DFT results

## ScAl7As (space group P4/nmm)
r2SCAN results
V/N: 16.8 A^3/atom

## MgAu4Zn3 (space group P4/mmm)
r2SCAN results
V/N: 16.1 A^3/atom

## B₃AsSe₂ (space group R3m, No. 160)
r2SCAN+rVV10 results
V/N: 15.5 A^3/atom

## Co7Ni8Ga (space group Pmm2)
r2SCAN results
V/N: 10.8 A^3/atom